First-principles data

We ran PBE0-D3(BJ)//ωB97X-D3(BJ) on gaseous As(OEt) (name: ethoxoarsenic) (remark: not checked against measurements) and found that its ionization energy without geometry relaxation is 8.18 eV, its adiabatic ionisation energy is 7.88 eV, its vertical electron affinity EA_v is 0.70 eV, its electron affinity (adiabatic) is 0.84 eV and its vertical detachment energy of the anion is 0.92 eV.
We ran harmonic transition-state theory on rev-vdW-DF2 on the reaction Ti(cyclo[CCHCHCHCH])(N(CH3)2)3* → Ti(N(CH3)2)3* + cyclo[CCHCHCHCH]* on Al-terminated Al3Ti(110) (remark: this method missed its lab check on barriers; the barrier may be too low, as DFT didn't follow the whole path) and found that its log10(k_1/s⁻¹), forward step, T = 200 °C is 6.4, its log10(k_1/s⁻¹), forward step, T = 300 °C is 7.4, its log10(k_1/s⁻¹), forward step, T = 400 °C is 8.1 and its lg(k_rev/s⁻¹) at 300 °C, site-normalised, unit coverages is 3.2.
When BHOC(CH3)(CHC(CH3)(O)) adsorbed on the Ir (211) facet is calculated with rev-vdW-DF2 (remark: this method missed its lab check), the formation energy (gas-phase reference states: BH3, H2O, CH4, H2) is 1.04 eV.
When the gas-phase reaction SnH2Cl2 → SnHCl2 + H is calculated with a collision-limit estimate on ωB97M-V//PBE0-D3(BJ) (remark: not checked against measurements), the common logarithm of an upper bound on the high-pressure-limit rate constant in s⁻¹ at 200 °C is -16.1, the common logarithm of an upper bound on the high-pressure-limit rate constant in s⁻¹ at 300 °C is -10.3 and the common logarithm of an upper bound on the high-pressure-limit rate constant in s⁻¹ at 400 °C is -6.3.
When the gas-phase ion-pair formation e⁻ + Pt(CO)2(CNMe) → Pt(CO)(CNMe)⁻ + CO⁺ + e⁻ (CNMe: methyl isocyanide) is calculated with B2GP-PLYP-D3(BJ)//ωB97X-D3(BJ) (remark: not checked against measurements), the 0 K thermochemical threshold energy is 14.35 eV.
We ran r2SCAN on cleavage along the (110) plane of NaCl (Fm-3m, #225) (cut between atomic planes 1.98 Å apart, with Na and Cl outermost on both sides) and found that its cohesive stress at a rigid separation of 1.05 Å is 4.14 GPa, its cohesive stress at a rigid separation of 1.4 Å is 3.04 GPa, its cohesive stress at a rigid separation of 1.9 Å is 1.85 GPa, its cohesive stress at a rigid separation of 2.6 Å is 0.71 GPa and its cohesive stress at a rigid separation of 3.6 Å is 0.26 GPa.
We ran ωB97X-D3(BJ) on the gas-phase silylation Rh(C2H4)2(acac) + Si2H6 → Rh(C2H4)2(SiH3) + SiH3OC(CH3)(CHC(CH3)(O)) (acac: acetylacetonate) and found that its S(TS) − ΣS(isolated starting reactants) at 298 K and 1 bar for step 1 of 2 on the singlet path is -176.3 J/(mol K) and its vibrational zero-point term in H(TS) − H(separated reactants) for elementary step 1 of 2 along the singlet route is 8.6 kJ/mol.
When GaN, layered hexagonal, buckling suppressed by constraint, cation-site dopants Mg (8.33%) and Zr (8.33%) (stress-free, one quasi-random Ga40Mg4Zr4N48 cell) is calculated with HSE06 on r2SCAN+rVV10 geometries (remark: this method missed its lab check), the computed band-gap energy (counting any defect levels) is 2.6 eV.
When the gas-phase reaction AlH(CH3)F → AlHF + CH3 is calculated with a collision-limit estimate on ωB97M-V//PBE0-D3(BJ) with Lindemann falloff (remark: not checked against measurements), the upper bound on the rate constant as log10(k/s⁻¹), 300 °C, 100 Pa N2 is -15.5.
When (Al + Ta)-doped rutile TiO2 (8-f.u. cell, Ti sites substituted with 2 Al and 2 Ta) (lowest arrangement found, stress-free, space group Imma, the ideal rutile cell's axes a ≤ b) is calculated with PBEsol (remark: the same calculation in r2SCAN+rVV10 missed its lab check; undoped rutile TiO2 comes out much too soft), the frequency of the a-polarised soft phonon is 122 cm⁻¹, the polar soft-mode frequency ω_SM along b is 122 cm⁻¹, the soft-mode wavenumber along c is 113 cm⁻¹, the fraction of the a-axis ionic permittivity due to the soft mode is 0.39, the Δε_soft/ε_ion along b is 0.39 and the soft-mode fraction of the ionic dielectric constant along c is 0.64.
We ran r2SCAN on a Ga atom (bonded to 4 O; 2.73 Å from the defect) at interstitial H (charge -1; as H on metal; nearest metals In at 1.9 Å, In at 2.0 Å, Zn at 2.5 Å, Ga at 2.7 Å and Zn at 3.1 Å) in amorphous 2:2:1 indium-gallium-zinc oxide (remark: not checked against measurements; a learned potential made the glass; usually not the lowest form at this charge; includes a lasting rearrangement of the glass; without the cell's charged background, about 0.2 eV higher per unit of positive charge; with the core hole its sign may differ) and found that its Ga 1s XPS binding energy shift (initial-state approximation) referenced to the mean of all Ga sites in the defect-free film is 0.26 eV and its change in the atom's initial-state Ga 1s binding energy on introducing the defect is 0.14 eV.
When an Mo atom dissolved interstitially in amorphous Ta2O5 (charge 0, mean over cells) is calculated with r2SCAN (remark: a learned potential made the glass; charge or spin leaves the guest in some cells; a saddle is unconfirmed; an electronic state is unsure), the Bader net charge q_B of Mo at the top of the migration barrier is 1.21 e, the total magnetic moment at the transition state of migration is 1.3 Bohr magnetons, the distance between Mo and the closest neighboring atom in the activated state of migration is 2.03 Å and the E_strain of the glass (transition state of migration) is 2.31 eV.
When the reaction HCHO* → CH2* + O* on Cu(111) is calculated with RPBE//rev-vdW-DF2 (remark: not checked against measurements), the reaction energy relative to isolated adsorbed species, without coadsorbate interactions is 0.58 eV.
When the reaction Ru(dmbd)(CO)* → Ru(CO)* + dmbd* on Ru/Si-terminated CsCl-type RuSi(110) (dmbd: 2,3-dimethylbutadiene) is calculated with RPBE//rev-vdW-DF2 (remark: this method puts whole depositions too far uphill), the reaction energy relative to isolated adsorbed species, without coadsorbate interactions is 1.36 eV.
We ran r2SCAN-D4/SMD//B3LYP-D4 on the aqueous oxidation of the Si-C bond of Si(OSiH3)3-CH3 (a cluster model of a low-k organosilicate) by peracetic acid (3 further explicit waters, etchant at 1 mol/L, multistep oxidation) (remark: this method missed its lab check; in ωB97M-V/SMD it lies below a neighboring minimum, so is no barrier from that side) and found that its Gibbs energy change at 25 °C on going from the separated reactants to transition state 1 (Si-O formation accompanied by 3 H transfers) is 80.1 kJ/mol.
When a-InGaZnO (In:Ga:Zn = 1:3:2) with one O atom replaced by N (mean over sites) is calculated with HISS (remark: a learned potential made the glass; not checked against measurements, and a related check on crystals missed), the (+/-) thermodynamic transition level below the conduction band edge is 1.63 eV and the (+/-) thermodynamic transition level above the valence band edge is 2.13 eV.
We ran r2SCAN+rVV10 on polar Pca2₁ ZrO2 containing Sr on 3.12% of cation sites together with compensating O-site vacancies on 1.56% of O sites ((001) film at +1% biaxial strain, one quasi-random Zr31SrO63 cell, single domain, axis 1 the long one and 3 along the polarization as counted from fluorite) (remark: not checked against measurements) and found that its stiffness matrix element C44 is 81 GPa, its stiffness matrix element C55 is 74 GPa and its stiffness matrix element C66 is 103 GPa.
We ran r2SCAN+rVV10 on one Xe atom in SiO2 (amorphous) (at one cell's lowest site, centred 3.63 Å from the nearest atom of the undisturbed glass, closest contact Xe to O 3.64 Å) (remark: not checked against measurements; a learned potential made the glass) and found that its E(host + dissolved gas) − E(host) − E(free gas) is -0.38 eV and its vibrational zero-point contribution to the solution energy E_sol is 0.00 eV.
When an O atom (bonded to 3 Al at 1.78 to 1.97 Å and 1 Ru at 2.22 Å; 2.2 Å into the amorphous Al2O3 from the electrode's outer plane) in a stack of amorphous Al2O3 film between (0001)-oriented ruthenium electrodes is calculated with LAK ΔSCF on r2SCAN geometries (remark: atoms' shifts narrowly missed their lab check; one small model of the interface; the stack has a lower, rebuilt form; the shift's zero is unsure by a few tenths of an eV), the ΔBE(O 1s) vs. the mean in amorphous Al2O3 at 3–5.5 Å from the metal is -0.38 eV.
We ran r2SCAN+rVV10 on an unsupported ultrathin film of alpha-phase Al2O3 (corundum, R-3c) consisting of 8 cation layers parallel to (01-12) (indexed on a 4.8 × 4.8 × 13.0 Å cell, with 1 H2O taken up on each face per 24 Å² cell) (remark: not checked against measurements) and found that its average Bader charge per cation in cation layer 1 from each surface, both sides averaged is 2.51 e, its average Bader charge per cation in cation layer 2 from each surface, both sides averaged is 2.52 e, its average Bader charge per cation in cation layer 3 from each surface, both sides averaged is 2.52 e and its average Bader charge per cation in cation layer 4 from each surface, both sides averaged is 2.52 e.
We ran scalar-relativistic r2SCAN on the isolated neutral Li–Rh diatomic system (lowest electronic state found, positive if the Rh end is positive) and found that its μ(R = 0.1 Å) is 1.29 D, its μ(R = 0.125 Å) is 1.38 D, its μ(R = 0.15 Å) is 1.42 D, its μ(R = 0.2 Å) is 1.43 D, its μ(R = 0.25 Å) is 1.52 D and its μ(R = 0.3 Å) is 1.69 D.
We ran r2SCAN+rVV10//rev-vdW-DF2 on CHC* → CH* + C* on O/Ru(0001) (O precoverage = 3.9 nm⁻²) (1.02 nm² cell) (remark: not checked against measurements) and found that its reaction energy relative to isolated adsorbed species, without coadsorbate interactions is 0.27 eV.
We ran DLPNO-CCSD(T)/CBS//B3LYP-D4 plus ωB97M-V/SMD solvation on the aqueous cleavage of the Si-O bond of Si(OH)3-OH by F⁻ with NH4⁺ (3 further explicit waters, etchant at 1 mol/L, its parts already together, associative path) (remark: this method missed its lab check; the change with temperature is unreliable) and found that its log10 of the per-bond transition state theory rate in s⁻¹ at 80 °C with 1 M preformed etchant complex is 3.7.
We ran r2SCAN on vanadium in an interstitial position in zinc blende SiGe (an ordered alloy, in its lowest form at each charge) (remark: the spin is unsure; not checked against measurements) and found that its elastic dipole P at charge +1, Fermi level at the valence band maximum, with P_ij = P δ_ij (positive for expansion of the host) is 4.9 eV.
When a Zn atom (bonded to 4 O; 3.84 Å from the defect) at an O vacancy holding two H (charge +2; as one H on metal and a hydroxyl; the missing O was bonded to 1 In and 2 Ga; nearest metals Ga at 1.7 Å, In at 2.2 Å, Ga at 2.5 Å, Zn at 3.0 Å and Ga at 3.5 Å) in InGaZnO4 (amorphous, low density, 5.53 g/cm³) is calculated with HSE06 on r2SCAN geometries (remark: such values missed their lab check; a learned potential made the glass), the C_Q(⁶⁷Zn) is 27.2 MHz.
We ran collision theory for hard spheres 5 Å across on the ligand-exchange pathway from ZrF4 + AlCl3 to ZrClF3 + AlCl2F in the gas phase (remark: not checked against measurements; no saddle was found, and the real rate may be far lower; the pair may be trapped as a complex) and found that its log10 of an upper bound on the high-pressure-limit rate coefficient in cm³ molecule⁻¹ s⁻¹ at 100 °C is -9.6, its log10 of an upper bound on the high-pressure-limit rate coefficient in cm³ molecule⁻¹ s⁻¹ at 200 °C is -9.6, its log10 of an upper bound on the high-pressure-limit rate coefficient in cm³ molecule⁻¹ s⁻¹ at 300 °C is -9.5 and its log10 of an upper bound on the high-pressure-limit rate coefficient in cm³ molecule⁻¹ s⁻¹ at 400 °C is -9.5.
When ethanol adsorbed on H/Si(100)-(2×1) at one H per dimer atom (1.18 nm² cell) is calculated with ωB97M-V//r2SCAN+rVV10 (remark: not checked against measurements), the ΔE_ads for the molecularly adsorbed state (negative = stable) is -0.39 eV.
When interstitial H near the interface of amorphous Al2O3 on β-Ga2O3(-201) (1.1 Å into the amorphous Al2O3 from interface 2, bonded to 1 O at charge +1, bonded to 1 Ga at charge -1) is calculated with r2SCAN (remark: one site in one model; one charge is only metastable; the H stays a proton, with its electrons on the stack's own atoms; the same calculation in HSE06 missed its lab check), the (+1/0) charge-state transition level above the valence-band edge of β-Ga2O3 is 4.35 eV.
When a Cl atom (in Cl2H2NZr; bonded to Zr; accepting an H bond from N; Cl-Zr 2.52 Å) of the adsorbed product of the step N-ZrCl3* + NH3 → N-ZrCl2(NH2)* + HCl (earlier: ZrCl4 binds at N-H and loses Cl as HCl) on β-Si3N4 (0001) with surface densities of 6.0 nm⁻² for NH2 and 6.0 nm⁻² for NH (coverage 0.67 per nm²) is calculated with r2SCAN on r2SCAN+rVV10 geometries (remark: the product may have lower forms), the ground-state QTAIM charge of Cl is -0.73 e, the QTAIM charge of Cl in the presence of the core hole, including the hole's charge is 0.03 e and the gain in QTAIM electron population of the adsorbate due to the core hole (exaggerates the charge transfer) is 0.21.
We ran PBEsol on r2SCAN+rVV10 geometries on a free-standing β-Ga2O3 (010) slab (C2/m phase) with 10 cation layers (indexed on a 12.2 × 3.0 × 5.8 Å cell, with 7 HF taken up on each face per 69 Å² cell) (remark: not checked against measurements) and found that its surface energy σ (mean of both faces, relative to the crystal and free HF at 0 K) is -0.9 J/m², its energy relative to the bulk β (C2/m) phase and free HF at 0 K is -205.1 meV per cation and its integral adsorption energy per HF, starting from the uncovered film (negative for exothermic uptake) is -1.425 eV.
When a Ga atom (neighbours O at 1.85, 1.87, 1.96 and 2.24 Å; nearest metal Ga at 2.89 Å; 1.81 Å from the defect) with the most spin in its sphere at an O vacancy (charge +1; the missing O was bonded to 2 Ga and 1 Zn; nearest metals Ga at 1.8 Å, Ga at 1.9 Å, Zn at 2.6 Å, Ga at 3.5 Å and Ga at 3.8 Å) in amorphous Ga-Zn oxide (Ga:Zn = 1:1) is calculated with HSE06 on r2SCAN geometries (remark: not checked against measurements; a learned potential made the glass; this method's Ga and In couplings were 30 to 70% too small in two measured radicals; the isotropic part lacks core polarization; this form is never the stable one in HSE06), the isotropic ⁶⁹Ga hyperfine interaction A_iso is 1241 MHz, the gallium-69 principal hyperfine value of least magnitude is 1185 MHz, the gallium-69 principal hyperfine parameter A of intermediate magnitude is 1186 MHz and the ⁶⁹Ga hyperfine principal value (largest in magnitude) is 1352 MHz.
When the gas-phase dissociation Se(NH2)(OiPr) → Se(OiPr) + NH2 is calculated with r2SCAN-D4//ωB97X-D3(BJ) (remark: not checked against measurements), the bond dissociation energy at 0 K is 2.41 eV.